Simulation summary

Formula & Space group & System & Method & Adsorption energy of H on an anion [eV] \\
\hline
Ba$_5$Nb$_3$O$_{13}$ & P6$_3$/m & (10$\bar{1}$1) facet, on: anion & r²SCAN & -2.69 \\
CrTi$_{23}$O$_{48}$ & Cm & (0 0 1) facet, on: anion & r²SCAN & -1.54 \\
ilmenite-type MgMnO$_3$ & - & (0001) facet, on: anion, u: Mn 0 & r2SCAN+U with 0 eV on Mn & -0.36 \\
HgMn6O13 & P-1 & (001) surface, on: anion, u: Mn 0.5 & r2SCAN+U with 0.5 eV on Mn & -0.93 \\